{"formula": "diamond cubic Si", "sg": "Fd-3m", "case": "B on Si's site next to interstitial Cr, charge 0, spin 5/2, about C3v symmetry, nucleus: Cr with 1 B at 2.25 Å and 9 Si at 2.47 to 2.79 Å, part of the defect and with the most spin", "xc": "DD-PBE0 on HSE06 geometries", "Voronoi spin population of the atom [electrons]": 3.538}
{"formula": "4H-SiC", "case": "C-site F, 4H polytype, charge +2, spin 1/2, on the quasi-cubic site of C, about Cs symmetry, nucleus: Si with 4 C at 1.88 to 1.89 Å, 3.14 Å from the atom with the most spin", "xc": "r2SCAN on HSE06 geometries", "remark": "this charge is never the stable one", "Voronoi spin population of the atom [electrons]": 0.017}
{"formula": "monoclinic HfO2", "sg": "P21/c", "case": "interstitial Ru, charge +1, spin 1/2, about Ci symmetry, nucleus: Hf with 7 O at 2.03 to 2.28 Å, 4.72 Å from the atom with the most spin, mean of 2 alike", "xc": "r2SCAN on HSE06 geometries", "Voronoi spin population of the atom [electrons]": 0.007}
{"formula": "alpha-quartz SiO2", "sg": "P3_221", "case": "Si-site Cr, charge -2, spin 2, about C2 symmetry, nucleus: Cr with 4 O at 1.97 to 1.98 Å, part of the defect and with the most spin", "xc": "PBEsol on HSE06 geometries", "Voronoi spin population of the atom [electrons]": 3.573}